amorphous SiO2/HfO2 stack with an oxide layer whose cations are 75% thallium and 25% tin; DFT (r2SCAN) (remark: a learned potential made the glass); Δt (thickness added to the stack): 2.62 Å; per-cation energy referenced to the corresponding crystalline oxide: -0.398 eV
amorphous SiO2/HfO2 stack with an oxide layer whose cations are 50% phosphorus and 50% strontium; DFT (r2SCAN) (remark: a learned potential made the glass); Δt (thickness added to the stack): 3.15 Å; per-cation energy referenced to the corresponding crystalline oxide: -1.48 eV
SiO2/HfO2 (amorphous, dipole layer: Tb oxide); DFT (r2SCAN) (remark: a learned potential made the glass); Δt (thickness added to the stack): 2.63 Å; per-cation energy referenced to the corresponding crystalline oxide: -0.078 eV
amorphous SiO2/HfO2 stack with an oxide layer whose cations are 75% holmium and 25% molybdenum; DFT (r2SCAN) (remark: a learned potential made the glass); Δt (thickness added to the stack): 2.94 Å; per-cation energy referenced to the corresponding crystalline oxide: -0.076 eV
amorphous SiO2/HfO2 stack with an oxide layer whose cations are 75% rubidium and 25% niobium; DFT (r2SCAN) (remark: a learned potential made the glass); Δt (thickness added to the stack): 3.03 Å; per-cation energy referenced to the corresponding crystalline oxide: -1.63 eV
amorphous SiO2/HfO2 stack with an oxide layer whose cations are 75% actinium and 25% gallium; DFT (r2SCAN) (remark: a learned potential made the glass); Δt (thickness added to the stack): 3.02 Å; per-cation energy referenced to the corresponding crystalline oxide: -0.549 eV
amorphous SiO2/HfO2 stack with an oxide layer whose cations are 50% lanthanum and 50% magnesium; DFT (r2SCAN) (remark: a learned potential made the glass); Δt (thickness added to the stack): 2.19 Å; per-cation energy referenced to the corresponding crystalline oxide: -0.258 eV
amorphous SiO2/HfO2 stack with an oxide layer whose cations are 50% gadolinium and 50% zirconium; DFT (r2SCAN) (remark: a learned potential made the glass); Δt (thickness added to the stack): 2.66 Å; per-cation energy referenced to the corresponding crystalline oxide: 0.105 eV
amorphous SiO2/HfO2 stack with an oxide layer whose cations are 50% lutetium and 50% thorium; DFT (r2SCAN) (remark: a learned potential made the glass); Δt (thickness added to the stack): 2.80 Å; per-cation energy referenced to the corresponding crystalline oxide: 0.341 eV
amorphous SiO2/HfO2 stack with an oxide layer whose cations are 50% barium and 50% vanadium; DFT (r2SCAN) (remark: a learned potential made the glass); Δt (thickness added to the stack): 3.33 Å; per-cation energy referenced to the corresponding crystalline oxide: -1.25 eV